compound, case, functional, remark, "relative formation energy ΔEf (stoichiometric interface as zero, O2 reservoir at 0 K, uncorrected) [eV per O removed]"
a shorted capacitor of polar (Pca21) ZrO2 (001) between Mo(110) electrodes, "8 cation planes thick, bcc Mo strained to fit the film, abrupt single-domain model, polarization counted from cubic fluorite, with 1 O removed for each outermost cation at its top interface, polarized toward the top interface", LDA on r2SCAN+rVV10 geometries, not checked against measurements; an energy is sensitive to the k-mesh; includes any change in the interface's reconstruction, 4.91